Calculated properties

| Compound | Case | Theory | Remark | E_a from the adsorbed reactant [eV] |
|---|---|---|---|---|
| reaction RuO(dmpd)* → Ru(dmpd)* + O* on Ru(10-15) | dmpd: 2,4-dimethylpentadienyl | optB88-vdW//rev-vdW-DF2 | the same calculation in rev-vdW-DF2 missed its lab check; the barrier may be too low, as DFT didn't follow the whole path | 0.43 |